First-principles data

crystal; symmetry; system; functional; remark; principal ¹⁷O hyperfine value (smallest in size) [MHz]; principal ¹⁷O hyperfine value (middle in size) [MHz]; principal ¹⁷O hyperfine value (largest in size) [MHz]; core-polarization part of the isotropic ¹⁷O hyperfine coupling [MHz]
monoclinic hafnium(IV) oxide; P2_1/c; defect pair of Si substituting for Hf and Nb substituting for Hf (Si_Hf–Nb_Hf), charge -2, spin 1/2, about C1 symmetry, nucleus: O with 1 Si at 1.70 Å and 2 Hf at 2.11 to 2.15 Å, 4.55 Å from the atom with the most spin; DFT-HSE06; may be spin-contaminated; 21.4; 22.5; 45.2; -5.44
monoclinic zirconium(IV) oxide; P2_1/c; defect pair of N substituting for O and La substituting for Zr (N_O–La_Zr), charge +1, spin 1/2, on the O site with 3 Zr at a mean 2.09 Å, about C1 symmetry, nucleus: O with 1 N at 1.38 Å and 3 Zr at 2.29 to 2.33 Å, 1.38 Å from the atom with the most spin; DFT-HSE06; -; 8.32; 12.1; -60.6; 17.6